## BOs₃Pa (101̄2) surface (No. 194)
r²SCAN+rVV10 results
specific surface energy: 3.0 J/m^2

## LiRbSi₂Te₃ (No. 161)
PBEsol, harmonic results
PBEsol frequency of the lowest zone-center optical mode (imaginary given as negative): -11 cm-1
highest Γ-point phonon frequency without LO-TO splitting (PBEsol): 342 cm-1
PBEsol frequency of the softest cell-doubling mode (negative values denote imaginary modes): -20 cm-1
PBEsol frequency of the most unstable phonon mode (negative, or 0 if no mode is unstable): -20 cm-1
upper edge of the PBEsol phonon spectrum: 343 cm-1